Simulation summary

[DFT-PBE] MgO(110) slab, 6.0 Å thin film: mean distance to the nearest neighbour = 2.010 Å, distance between the film's outermost nuclei = 4.417 Å, shortest distance between two atoms = 2.003 Å
[DFT-r2SCAN] LaAu2 (P6/mmm), (10-11) surface, 8.1 Å film: mean distance to the nearest neighbour = 2.870 Å, distance between the film's outermost nuclei = 5.971 Å, shortest distance between two atoms = 2.741 Å
[DFT-PBEsol] CaAl2Si2, (11-20) film, about 8 Å thick, with Y for the outermost Ca: mean distance to the nearest neighbour = 2.578 Å, height between the outermost atoms = 6.578 Å, distance from a replaced site to the nearest atom of the rest of the film = 2.798 Å
[DFT-r2SCAN] CsGeBr2Cl (Cm), (010) surface, 16.0 Å film: mean distance to the nearest neighbour = 2.695 Å, distance between the film's outermost nuclei = 15.21 Å, shortest distance between two atoms = 2.324 Å
[DFT-r2SCAN] ordered Sn₀.₅Si₀.₅O₂(100) slab (Pmn2₁), 8.9 Å thin film: mean distance to the nearest neighbour = 1.804 Å, distance between the film's outermost nuclei = 8.194 Å, shortest distance between two atoms = 1.633 Å
[DFT-PBE] HfPtSi₂(100) slab (Pmn2₁), 6.2 Å thin film: mean distance to the nearest neighbour = 2.546 Å, distance between the film's outermost nuclei = 4.434 Å, shortest distance between two atoms = 2.427 Å
[DFT-PBE] YSc2AlN4 (C2/m), (010) surface, 4.8 Å film: mean distance to the nearest neighbour = 2.026 Å, distance between the film's outermost nuclei = 3.212 Å, shortest distance between two atoms = 1.847 Å
[DFT-PBE] AlTaO₄(110) slab (I4₁md), 9.2 Å thin film: mean distance to the nearest neighbour = 1.881 Å, distance between the film's outermost nuclei = 8.882 Å, shortest distance between two atoms = 1.857 Å
[DFT-PBEsol] fluorite-type CoSi₂(110) slab, 3.8 Å thin film: mean distance to the nearest neighbour = 2.274 Å, distance between the film's outermost nuclei = 2.028 Å, shortest distance between two atoms = 2.274 Å
[PBE+D3(BJ)] HfSeTe (P2/m), sheet, 2-layer slab: mean distance to the nearest neighbour = 2.736 Å, height between the outermost atoms = 10.17 Å, mean spacing of the layers = 6.444 Å
[DFT-PBEsol] SrTe, (110) film, ~9 Å thick, outermost Sr replaced by Zn: mean distance to the nearest neighbour = 2.893 Å, height between the outermost atoms = 6.913 Å, distance from a replaced site to the nearest atom of the rest of the film = 2.686 Å
[DFT-PBE] D023 TiAl₃(100) slab, 5.8 Å thin film: mean distance to the nearest neighbour = 2.757 Å, distance between the film's outermost nuclei = 4.167 Å, shortest distance between two atoms = 2.707 Å
[DFT-PBEsol] ZrN(101̄0) slab (P6₃/mmc), 8.2 Å thin film: mean distance to the nearest neighbour = 2.232 Å, distance between the film's outermost nuclei = 6.706 Å, shortest distance between two atoms = 2.170 Å
[DFT-PBE] InGaAlAs₃(112̄0) slab (P3m1), 8.3 Å thin film: mean distance to the nearest neighbour = 2.499 Å, distance between the film's outermost nuclei = 7.167 Å, shortest distance between two atoms = 2.458 Å
[DFT-PBE] V(311) slab (Im3̄m), 6.8 Å thin film: mean distance to the nearest neighbour = 2.367 Å, distance between the film's outermost nuclei = 5.657 Å, shortest distance between two atoms = 2.224 Å
[DFT (LDA)] ilmenite-type LiAsO3 (R-3), (11-20) surface, 9.6 Å film: mean distance to the nearest neighbour = 1.815 Å, distance between the film's outermost nuclei = 9.543 Å, shortest distance between two atoms = 1.664 Å
[DFT-PBE] rock-salt ScN (Fm-3m), (001) surface, 6.8 Å film: mean distance to the nearest neighbour = 2.199 Å, distance between the film's outermost nuclei = 4.416 Å, shortest distance between two atoms = 2.190 Å
[DFT-r2SCAN] tetragonal BaO2 (I4/mmm), (001) surface, 6.9 Å film: mean distance to the nearest neighbour = 1.874 Å, distance between the film's outermost nuclei = 4.902 Å, shortest distance between two atoms = 1.490 Å
[PBE+D3(BJ)] BiSbSTe₂ (R3m), sheet, 1-layer: mean distance to the nearest neighbour = 2.963 Å, height between the outermost atoms = 6.969 Å, lattice constant a = 4.174 Å
[DFT-r2SCAN] GaP(110) slab, 7.7 Å thin film: mean distance to the nearest neighbour = 2.330 Å, distance between the film's outermost nuclei = 6.194 Å, shortest distance between two atoms = 2.318 Å
[DFT-PBE] NbWMo(100) slab (Fmm2), 4.8 Å thin film: mean distance to the nearest neighbour = 2.556 Å, distance between the film's outermost nuclei = 3.072 Å, shortest distance between two atoms = 2.516 Å
[DFT (LDA)] PtPdSi2 (P21/m), (010) surface, 5.3 Å film: mean distance to the nearest neighbour = 2.372 Å, distance between the film's outermost nuclei = 3.426 Å, shortest distance between two atoms = 2.348 Å
[DFT-PBE] MnZnTe2 (P-3m1), (10-10) surface, 7.1 Å film: mean distance to the nearest neighbour = 2.776 Å, distance between the film's outermost nuclei = 5.994 Å, shortest distance between two atoms = 2.725 Å
[DFT-PBEsol] PbTe, (001) film, ~10 Å thick, outermost Pb replaced by Cd: mean distance to the nearest neighbour = 3.062 Å, height between the outermost atoms = 6.434 Å, distance from a replaced site to the nearest atom of the rest of the film = 2.909 Å